Calculated properties

## GeSnSe4, sheet
PBE+D3(BJ) results
ionization potential: 5.94 eV

## InScSTe2, freestanding sheet, strained +1% along both in-plane axes
DFT (PBEsol) results
remark: doubtful
ionization potential: 5.08 eV

## ordered MoS1.5Se0.5, freestanding sheet
LDA+SOC results
remark: doubtful
ionization potential: 5.71 eV

## GePH6F, freestanding sheet
PBE+D3 results
remark: doubtful
ionization potential: 7.03 eV

## Cd2PI, freestanding sheet, at the lattice parameters of Cd2AsI
HSE06 hybrid DFT results
remark: doubtful
ionization potential: 4.89 eV

## ordered AlSe0.5S0.5, freestanding sheet
DFT-LDA results
ionization potential: 6.06 eV

## Ge2Bi2S5, freestanding sheet
DFT (PBEsol) results
ionization potential: 5.75 eV

## ordered In0.75Ga0.25Se, freestanding sheet, strained +4% along both in-plane axes
HSE06@PBE results
ionization potential: 6.18 eV

## GeSe, freestanding sheet, +1.6% in-plane uniaxial strain perpendicular to the shortest lattice vector, other dimensions fixed
DFT (PBE) results
remark: doubtful
ionization potential: 6.04 eV

## ordered SnS0.5Se1.5, freestanding sheet
r2SCAN meta-GGA results
ionization potential: 6.37 eV

## Sb6SSe2Te6, freestanding sheet
r2SCAN meta-GGA results
remark: doubtful
ionization potential: 5.12 eV

## TlGaTe2, freestanding sheet, in-plane uniaxial ε = -0.75%, ⊥ shortest lattice translation
revPBE results
remark: doubtful
ionization potential: 4.51 eV

## InS, freestanding sheet, strained -1.5% along both in-plane axes
DFT (PBEsol) results
ionization potential: 6.50 eV

## ZnO, freestanding sheet
DFT-LDA results
ionization potential: 4.39 eV

## BiSbSeTe2, sheet, +3% uniaxial strain in its plane, at right angles to a shortest lattice vector
PW91 results
ionization potential: 5.07 eV

## ordered In0.5Ga0.5S, freestanding sheet, strained +1% along both in-plane axes
DFT (PBE) results
remark: doubtful
ionization potential: 6.19 eV